Computed values

Formula, Method, Remark, log₁₀ of the forward rate constant kf (s⁻¹) at 200 °C, log₁₀ of the forward rate constant kf (s⁻¹) at 300 °C, log₁₀ of the forward rate constant kf (s⁻¹) at 400 °C, "log10 of the site-normalized backward rate constant in s⁻¹ at unit coverages, 300 °C"
the reaction RuH(PF2)2* → RuH(PF2)* + PF2* on Ru(0001), harmonic transition-state theory on RPBE//rev-vdW-DF2, an earlier saddle may be higher, 7.8, 8.6, 9.1, 8.0